First-principles data

In-Zn-O in the amorphous phase (In:Zn at. ratio 1:2), metal atom (of those within 4 Å) whose 1s level changes most at interstitial H (charge +1); LAK ΔSCF on r2SCAN geometries (remark: not checked against measurements; a learned potential made the glass; without the cell's charged background, about 0.2 eV higher per unit of positive charge; some sites aren't minima in HSE06; some sites include a lasting rearrangement of the glass); average Zn 2p chemical shift at 21 zinc sites from the mean zinc binding energy in the defect-free film 0.25 eV; lowest Zn 2p chemical shift from the mean zinc binding energy in the defect-free film (21 sites where the atom is zinc) -0.24 eV; Zn 2p core-level shift (CLS) from the mean Zn 2p BE of the defect-free film, maximum across the 21 sites that are Zn 0.54 eV; Zn 2p ⟨ΔEb⟩ over the 17 sites with bonds to 4 O (zero at the mean Zn binding energy of the film without defects) 0.28 eV; Zn 2p ⟨ΔEb⟩ over the 3 sites with bonds to 5 O (zero at the mean Zn binding energy of the film without defects) 0.02 eV
In-Zn-O in the amorphous phase (In:Zn at. ratio 2:1), metal with a share of the trapped electrons at an O vacancy holding one H (charge -1; with two electrons trapped on metals); r2SCAN ΔSCF (remark: not checked against measurements; a learned potential made the glass; without the cell's charged background, about 0.2 eV higher per unit of positive charge; most sites may ionize in a larger cell; some sites aren't minima in HSE06; some sites include a lasting rearrangement of the glass; most sites are probably less stable than at charge +1); average Zn 2p chemical shift at 5 zinc sites from the mean zinc binding energy in the defect-free film -0.08 eV; lowest Zn 2p chemical shift from the mean zinc binding energy in the defect-free film (5 sites where the atom is zinc) -0.39 eV; Zn 2p core-level shift (CLS) from the mean Zn 2p BE of the defect-free film, maximum across the 5 sites that are Zn 0.31 eV
In-Zn-O in the amorphous phase (In:Zn at. ratio 1:3), Zn atom (neighbours O at 1.84, 1.84 and 1.89 Å; nearest metal Zn at 2.90 Å; 2.14 Å from the defect) at an O vacancy (charge +2; the missing O was bonded to 2 In and 2 Zn; nearest metals Zn at 2.1 Å, Zn at 2.5 Å, In at 2.5 Å, Zn at 2.9 Å and In at 2.9 Å); LAK ΔSCF on r2SCAN geometries (remark: not checked against measurements; a learned potential made the glass; includes a lasting rearrangement of the glass; without the cell's charged background, about 0.2 eV higher per unit of positive charge); zinc 2p core-level binding energy minus its mean value in the film without defects 0.64 eV
In-Zn-O in the amorphous phase (In:Zn at. ratio 1:5), Zn atom (neighbours O at 1.91, 1.95 and 1.99 Å; H at 1.71 Å; nearest metal Zn at 2.82 Å; 1.71 Å from the defect) at an O vacancy holding two H (charge 0; as two H on metals; the missing O was bonded to 4 Zn; nearest metals Zn at 1.7 Å, Zn at 2.0 Å, Zn at 2.1 Å, Zn at 2.6 Å and In at 3.1 Å); r2SCAN ΔSCF (remark: not checked against measurements; a learned potential made the glass); zinc 2p core-level binding energy minus its mean value in the film without defects 0.17 eV
Ga-Zn-O in the amorphous phase (Ga:Zn at. ratio 1:1), Zn atom (with a share of the trapped electrons; neighbours O at 1.92, 1.99 and 2.00 Å; nearest metal Zn at 2.55 Å; 1.64 Å from the defect) at an O vacancy (charge 0; the missing O was bonded to 1 Ga and 3 Zn; nearest metals Zn at 1.6 Å, Zn at 1.6 Å, Zn at 1.9 Å, Ga at 2.2 Å and Ga at 3.2 Å); r2SCAN ΔSCF (remark: not checked against measurements; a learned potential made the glass); zinc 2p core-level binding energy minus its mean value in the film without defects 0.09 eV
amorphous Ga-Zn oxide (Ga:Zn = 1:2), Zn atom (neighbours O at 1.92, 2.01 and 2.02 Å; H at 1.74 Å; nearest metal Zn at 2.60 Å; 1.74 Å from the defect) at an O vacancy holding one H (charge -1; as H on metal; the missing O was bonded to 1 Ga and 3 Zn; nearest metals Zn at 1.3 Å, Ga at 1.7 Å, Zn at 2.0 Å, Zn at 2.1 Å and Zn at 3.2 Å); HSE06 ΔSCF on r2SCAN geometries (remark: not checked against measurements; a learned potential made the glass; it may ionize in a larger cell; metals trap two of the electrons, and in HSE06 such forms are almost never as stable as charge +1; without the cell's charged background, about 0.2 eV higher per unit of positive charge); zinc 2p core-level binding energy minus its mean value in the film without defects -0.22 eV